Calculations on the aqueous equilibrium C5H8O2 ⇌ C5H7O2⁻ + H⁺ (ligand, in any protonation state: acetylacetonate) with r2SCAN-D4/SMD//B3LYP-D4 with no outer waters and a literature proton hydration energy (remark: the same calculation in ωB97M-V/SMD missed its lab check; the method's mean absolute error on like measurements is 3.4 log units) yield a −log K<sub>a</sub> at 25 °C of 11.2.
With ωB97M-V/C-PCM//B3LYP-D4 with no outer waters and a literature proton hydration energy, we obtain for the deprotonation of [Sn(OH)<sub>4</sub>(H<sub>2</sub>O)<sub>2</sub>] to [Sn(OH)<sub>5</sub>(H<sub>2</sub>O)]⁻ and H⁺ in aqueous solution (remark: the same calculation in ωB97M-V/SMD missed its lab check) a −log K<sub>a</sub> at 25 °C of 5.6.